First-principles data

Calculations on a freestanding (001)-oriented brookite (Pbca) TiO$_2$ film 6 cation layers thick (HCl adsorbed on both surfaces at 2 per 50 Å² each, indexed to lattice parameters 9.2, 5.4 and 5.1 Å) with r2SCAN on r2SCAN+rVV10 geometries (remark: not checked against measurements; these methods wrongly put other TiO2 phases below rutile) yield an energy above the bulk rutile polymorph (P42/mnm) plus free HCl at 0 K of 63.7 meV per cation and a total energy of the uncleaved crystal relative to that of bulk rutile (space group P42/mnm) of -28.7 meV per cation.